Crystal & Space group & Case & Method & Remark & Formation energy [eV atom⁻¹] & measured \\
\hline
In$_{3}$NPAs & Cm, monoclinic & - & r²SCAN & - & -0.2 & - \\
Sn$_{2}$PbGe$_{3}$Se$_{6}$ & - & ultrathin sheet & GGA-PBEsol & - & -0.2 & - \\
CoNiB$_{2}$ & Amm2, orthorhombic & - & GGA-PBEsol & - & -0.4 & - \\
Fe$_{4}$Ni & C2/m, monoclinic & - & LDA & doubtful: it includes the strain energy of another functional's geometry & 0.0 & - \\
ordered SnSe$_{1.25}$S$_{0.75}$ & Cm, monoclinic & - & PBE+D3(BJ) & - & -0.4 & - \\
ordered In$_{0.5}$Ga$_{0.5}$P$_{0.25}$Sb$_{0.75}$ & C2, monoclinic & - & revPBE & doubtful: it includes the strain energy of another functional's geometry & -0.2 & - \\
ordered Hf$_{0.5}$Ti$_{0.5}$N & P4/mmm, tetragonal & - & LDA & - & -2.2 & - \\
Cu$_{3}$Ni$_{5}$ & I4/mmm, tetragonal & - & SevenNet-l3i5 (machine-learned potential) & - & 0.0 & - \\
ordered Zr$_{0.4}$Ti$_{0.6}$N & C2/m, monoclinic & - & PET-MAD-S 1.6 (machine-learned potential) & - & -1.9 & - \\
corundum-type In$_{2}$O$_{3}$ & R-3c, rhombohedral & - & GGA-PBE & - & -1.5 & formation enthalpy -925.92 kJ/mol (α, 298 K) \\
In6PNAs2Sb2 & Cm & - & LDA & doubtful: it includes the strain energy of another functional's geometry & 0.0 & - \\
SiGe$_{2}$N$_{4}$ & Fd-3m, cubic & - & MACE-MPA-0 (machine-learned potential) & - & -0.3 & - \\